Calculated properties

| Crystal | Space group | System | Method | Remark | Result |
|---|---|---|---|---|---|
| Ir5Re | Cmmm, #65 | - | OFR2 | - | DOS within ~0.2 eV of E_F 0.784 states/eV per atom |
| PdSrSb | P-6m2, #187 | - | TM | - | DOS within ~0.2 eV of E_F 0.503 states/eV per atom; mean Fermi velocity ⟨v_F⟩ 5.955 10⁵ m/s |
| AlCu2CaS4 | I-42m, #121 | - | HSE06 | doubtful: the average over energy may be far from the value at the Fermi level itself, and can even change the other way | DOS within ~0.2 eV of E_F 0.309 states/eV per atom |
| SnC | Imm2 | - | r2SCAN | - | DOS within ~0.2 eV of E_F 0.196 states/eV per atom |
| Pt2WMg | P4/mmm, #123 | - | r2SCAN+D3(BJ)-ATM | - | DOS within ~0.2 eV of E_F 0.480 states/eV per atom |
| Si5C | I-4m2, #119 | +2.25% biaxial (001) strain at constant perpendicular cell length | OFR2 | - | DOS within ~0.2 eV of E_F 0.032 states/eV per atom; energy difference ΔE with respect to the unstrained lattice 12.52 meV atom⁻¹; avg. in-plane stress (+ = tension) 5.424 GPa |
| PdTe2 | P-3m1 | -2% uniaxial strain along [11-20] | rSCAN | - | DOS within ~0.2 eV of E_F 0.461 states/eV per atom; mean Fermi velocity ⟨v_F⟩ 6.594 10⁵ m/s |
| Pt3Nb | Pm-3m, #221 | - | SCAN | - | DOS within ~0.2 eV of E_F 1.205 states/eV per atom; mean Fermi velocity ⟨v_F⟩ 2.709 10⁵ m/s |